Simulation summary

When orthorhombic IrCo2Al (Immm) (-1.5% uniaxial strain along [100], other dimensions held) is calculated with GGA-PBEsol, the net magnetization is 0.8 μ_B/atom.
We ran LDA on trigonal CdZn2S3 (P3m1) (+2.4% biaxial strain in the (0001) plane, other dimensions held) and found that its calculated Eg^dir is 1.324 eV.
We ran GGA-PBE on cubic HfMn (Pm-3m) and found that its elastic tensor component C12 is 96.44 GPa, its elastic tensor component C44 is 52.74 GPa, its maximum local spin moment is 0.942 μ_B, its VRH Poisson's ratio is 0.317, its longitudinal acoustic velocity (polycrystalline average) is 4.454 km s⁻¹ and its isotropic aggregate VS is 2.307 km s⁻¹.
When AlWCN (P3m1) is calculated with PET-OMAD-S (machine-learned potential) (remark: without LO-TO splitting), the ω_max(Γ) is 723 1/cm.
When orthorhombic ordered AlP0.75As0.25 (Amm2) (-1.2% biaxial strain in the (001) plane) is calculated with PET-OMat-S (machine-learned potential) (remark: without LO-TO splitting), the ω_max(Γ) is 424 1/cm.
When tetragonal ordered Sn0.0625Ge0.0625Si0.875 (P-42m) (-1.5% uniaxial strain along [100]) is calculated with GGA-PBEsol, the V/N is 21 Å3/atom.
We ran PBE0 on hexagonal Mg4AsCl5 (P-62m) and found that its calculated E_gap is 4.3 eV.
We ran HSE03 on Al2PSb (P-4m2) (on the lattice of Al2AsSb) and found that its calculated Eg^dir is 1.096 eV.
We ran SevenNet-0 (machine-learned potential) on A15 Ta3Au (+3% biaxial strain in the (110) plane, other dimensions held) and found that its E_strain is 41.36 meV per atom and its mean in-plane stress (negative in compression) is 11.38 GPa.
When monoclinic ordered Sn0.25Si0.75O2 (C2/m) is calculated with GGA-PBE, the effective mass of electrons is 0.35 m_e.
We ran GGA-PBEsol on trigonal ZrMoN2 (P-3m1) (+1.5% biaxial strain in the (0001) plane) (remark: doubtful) and found that its density of states N(E) averaged over approximately EF ± 0.2 eV is 0.363 states/eV per atom.
When hexagonal Tm (thulium) (P63/mmc) is calculated with WC, the net magnetization is 1.1 μ_B/atom. Measurements on Tm (P63/mmc) find a saturation moment per atom of 7.1 μB (hcp).